compound, system, method, remark, largest displacement of an atom of the sheet [Å], net spin moment [μB]
one H2 molecule on free-standing monolayer 1H-MoS2 with a vacancy of one Mo and three of its S neighbours (cut from the upper face), chemisorbed, r2SCAN+rVV10, "the defect has reconstructed, with an atom moved to another site; one such state, which may not be the lowest", 0.19, 0.00
one H atom on free-standing monolayer h-BN with a four-atom hole (one N and its three neighbours) whose 6 rim atoms each carry one H, in its as-landed position, r2SCAN+rVV10, -, 0.01, 1